PET-OMat-S (machine-learned potential) run on Sr2Fe2BiAsN (Cm), superlattice, 1/1 stacking (remark: not the ground state) finished: Hill shear modulus = 28.34 GPa, E_Hill = 72.29 GPa, largest normal-mode wavenumber at the simulation cell's Brillouin-zone center = 789.5 cm⁻¹, Hill-averaged Poisson ratio = 0.276, polycrystalline longitudinal sound velocity = 3.722 km/s, aggregate shear-wave velocity V_S = 2.072 km/s
MACE-MPA-0 (machine-learned potential) run on Ca4CdSnPb (R3m), superlattice, 1/1 stacking finished: Hill shear modulus = 20.13 GPa, E_Hill = 49.56 GPa, largest normal-mode wavenumber at the simulation cell's Brillouin-zone center = 157.6 cm⁻¹, Hill-averaged Poisson ratio = 0.231, polycrystalline longitudinal sound velocity = 3.598 km/s, aggregate shear-wave velocity V_S = 2.128 km/s
SevenNet-0 (machine-learned potential) run on Y5C (R-3m) finished: Hill shear modulus = 12.43 GPa, E_Hill = 34.31 GPa, C11 = 72.11 GPa, C12 = 38.09 GPa, C13 = 38.55 GPa, C33 = 57.02 GPa
PET-OMat-S (machine-learned potential) run on Au2NiRhO4 (R-3m), superlattice, 1/1 stacking finished: Hill shear modulus = 41.57 GPa, E_Hill = 114.1 GPa, C11 = 184.1 GPa, C12 = 104.7 GPa, C13 = 112.1 GPa, C33 = 387.3 GPa